{"formula": "Ca3Ir2Ge4", "sg": "C2/m", "case": "(010) surface, 4.3 Å film", "xc": "vdW-DF3-opt2", "calculated VBM–CBM gap [eV]": 0.0}
{"formula": "Rb4HCl2Br", "sg": "P2/m", "case": "neutral Cl vacancy (site 2 of 2), 32-atom cell, from the pure elements", "xc": "r2SCAN meta-GGA", "formation energy E_f [eV]": 4.7}
{"formula": "CaYAgAl", "sg": "F-43m", "case": "(110) surface, 5.1 Å film", "xc": "DFT (PBEsol)", "vacuum work function [eV]": 3.2}
{"formula": "Cd2 S2 Se1 Sn1(11-20) slab", "sg": "P3m1, trigonal", "case": "film thickness 5.9 Å", "xc": "SOGGA", "remark": "doubtful", "vacuum work function [eV]": 4.5}
{"formula": "Ba2 Ga4 Si3 Zn1", "sg": "P-4m2, tetragonal", "xc": "WC", "near-Fermi-level density of states (DOS, window half-width ≈ 0.4 eV) [states/eV per atom]": 0.291}
{"formula": "Ag1 In1 Mg2 Se4", "sg": "Cm, monoclinic", "xc": "DFT (PBEsol)", "lowest zone-centre optic mode frequency (negative when imaginary) [cm⁻¹]": 21.44}
{"formula": "Ni2 Sn1 U2", "sg": "P4/mbm, tetragonal", "xc": "BEEF-vdW", "near-Fermi-level density of states (DOS, window half-width ≈ 0.2 eV) [states/eV per atom]": 1.571, "spin polarisation near the Fermi level [%]": 58.33, "maximum local spin moment [μ_B]": 0.957}
{"formula": "Al5 Mo1", "sg": "R-3c, rhombohedral", "case": "silver at the molybdenum position, with 25% silver", "xc": "DFT-LDA", "near-Fermi-level density of states (DOS, window half-width ≈ 0.4 eV) [states/eV per atom]": 0.387}
{"formula": "Cd1 Hg2 S2 Se1", "sg": "Cmc2_1, orthorhombic", "case": "chlorine at the selenium position, 1 of 6 replaced", "xc": "HSE06 hybrid DFT", "remark": "doubtful: it includes the strain energy of another functional's geometry", "energy of substitution [eV]": 0.1}
{"formula": "Bi2 S2 Sb4 Te7", "sg": "P3m1, trigonal", "case": "neutral sulfur monovacancy (3-fold site), vs. pure elements, 45 atoms/cell", "xc": "DFT-LDA", "remark": "doubtful: it includes the strain energy of another functional's geometry", "formation energy E_f [eV]": 1.8}
{"formula": "Au3 Cu2 Zr3", "sg": "P-62m, hexagonal", "xc": "r2SCAN meta-GGA", "near-Fermi-level density of states (DOS, window half-width ≈ 0.2 eV) [states/eV per atom]": 0.933}
{"formula": "Ge1 Ni3 Pd1 Si1(11-20) slab", "sg": "P3m1, trigonal", "case": "film thickness 5.9 Å", "xc": "HSE06 hybrid DFT", "remark": "doubtful: it includes the strain energy of another functional's geometry", "surface energy per unit area [J/m²]": 1.6}